First-principles data

| crystal | case | theory | remark | result |
|---|---|---|---|---|
| bare Mo(110) | reaction [C4H12O3Si]* + Mo(CO)6 → [C4H12O3Si]Mo(CO)5* + CO at a full inhibitor layer of butyltrihydroxysilane (bound by Si(nBu)(OH)3 → SiC4H11O3* + ½ H2; 5.2 per nm²), 1.54 nm² cell | rev-vdW-DF2//r2SCAN+rVV10 | not checked against measurements; from a constrained structure, not a true saddle; the reference layer relaxed to a lower form | transition-state energy relative to the separated reactants 4.75 eV; ETS − EIS, with the adsorbed state as initial state (IS) 5.08 eV |
| wurtzite-type CoO(0001) surface with a bridging OH coverage of 5.7 nm⁻² (model of the native oxide of Co) | reaction Ru(tmm)(CO)3 → C7H5O3Ru* + H* (by C-H scission; Ru(tmm)(CO)3 = tricarbonyl(trimethylenemethane)ruthenium) at a full inhibitor layer of butanethiol (bound by BuSH + OH* → C4H9S* + H2O; 5.7 per nm²), A = 1.40 nm² per cell | r2SCAN+rVV10 | not checked against measurements; a structure isn't fully relaxed; from a constrained structure, not a true saddle | transition-state energy relative to the separated reactants 6.10 eV; ETS − EIS, with the adsorbed state as initial state (IS) 6.48 eV; inhibitor-induced shift in transition-state energy (inhibited minus uninhibited surface, each at its best site) 5.87 eV |
| bare NiAl(110) | reaction HfCp(NMe2)3 → Hf(C5H5)(NMe2)2* + NMe2* (HfCp(NMe2)3 = (cyclopentadienyl)tris(dimethylamido)hafnium), 0.92 nm² cell | r2SCAN+rVV10 | crowded by its periodic images; the saddle may be that of another motion | dTS(Hf–N) of the bond cleaved in the reaction 3.45 Å; lower bound on the imaginary frequency along the reaction coordinate at the transition state 81 cm-1 |
| amorphous Al2O3 film surface with an areal OH density of 7.2/nm² | reaction acetone → acetone* (bound by its C and its O, with one of the surface's OH pulled off it and onto the C in the product's settled form), 1.11 nm² surface unit cell, gas-phase pressure of 10 Pa | transition-state theory on ωB97M-V//r2SCAN+rVV10 | r2SCAN+rVV10 missed its lab check on sticking probabilities; a lower path may exist; one patch of a glass that a learned potential made; the slab has a lower form | log10 of the backward rate constant (s⁻¹) at 250 °C 5.6 |